First-principles data

sapphire (Al2O3), Hg replacing Al (Hg_{Al}), charge +1, spin 1, about C3 symmetry, nucleus: Al with 6 O at 1.82 to 1.97 Å, 2.9 Å from the atom with the most spin, mean of 3 alike
functional: PBEsol on HSE06 geometries
remark: the isotropic part lacks core polarization
²⁷Al Fermi contact coupling A_iso: -4.87 MHz
²⁷Al dipolar hyperfine coupling b (A∥ = a_iso + 2b): 0.26 MHz

2H-AlN, N self-interstitial neighboring Ga replacing Al (N_{i}–Ga_{Al}), charge +1, spin 1, about Cs symmetry, nucleus: Al with 4 N at 1.84 to 1.88 Å, 2.62 Å from the atom with the most spin, mean of 2 alike
functional: PBEsol on HSE06 geometries
remark: the isotropic part lacks core polarization
²⁷Al Fermi contact coupling A_iso: 25.7 MHz
²⁷Al dipolar hyperfine coupling b (A∥ = a_iso + 2b): 4.62 MHz